| formula | case | method | remark | result |
|---|---|---|---|---|
| β-trisilicon tetranitride | vacancy–B complex (V_N–B_Si), charge +1, spin 1/2, on the N site with 3 Si at a mean 1.73 Å, about Cs symmetry, nucleus: N with 3 Si at 1.73 to 1.75 Å, 3.36 Å from the atom with the most spin, mean of 2 alike | DD-PBE0 on HSE06 geometries | this charge is never the stable one | isotropic hyperfine parameter A_iso of ¹⁴N 1.10 MHz; dipolar hyperfine coupling T of ¹⁴N (A∥ = A_iso + 2T) 0.94 MHz; ¹⁴N NQCC -2.00 MHz; ∫(ρ↑ − ρ↓) dV over the atom's Voronoi cell 0.023 electrons |
| gallium(III) nitride | nitrogen–gallium divacancy (V_N–V_Ga), charge +2, spin 1, about Cs symmetry, nucleus: N with 4 Ga at 1.94 to 1.95 Å, 3.0 Å from the atom with the most spin, mean of 2 alike | HSE06 | - | isotropic hyperfine parameter A_iso of ¹⁴N 1.96 MHz; dipolar hyperfine coupling T of ¹⁴N (A∥ = A_iso + 2T) 1.04 MHz; ¹⁴N NQCC -0.08 MHz; ∫(ρ↑ − ρ↓) dV over the atom's Voronoi cell 0.036 electrons; net s-electron spin within the atom's projector augmented-wave sphere 0.002 electrons; p-projected spin magnetization within the atom's PAW sphere 0.026 electrons |
| aluminium nitride | As-on-Al substitution, charge -3, spin 1/2, about C1 symmetry, nucleus: N with 3 Al at 1.79 to 1.81 Å, 2.57 Å from the atom with the most spin | PBEsol on HSE06 geometries | this charge is never the stable one | isotropic hyperfine parameter A_iso of ¹⁴N 36.8 MHz; dipolar hyperfine coupling T of ¹⁴N (A∥ = A_iso + 2T) 8.08 MHz; ¹⁴N NQCC -0.30 MHz; ∫(ρ↑ − ρ↓) dV over the atom's Voronoi cell 0.174 electrons |